First-principles data

Calculations on a sheet of CdMg3O4 with WC (remark: doubtful) yield a valence band maximum below the vacuum level of 4.63 eV.
With r2SCAN, we obtain for NiCo2VSi2 (Pmc21) (remark: doubtful: it includes the strain energy of another functional's geometry) an E_form of -0.42 eV per atom.
Calculations on Y2SSe2 (P-6m2) with PBEsol yield a me* of 0.86 m_e.
Calculations on HfZn2GeO6 (R-3) (with the lattice vectors of Zn2HfSnO6) with HSE06@PBE yield a calculated energy gap of 4.15 eV.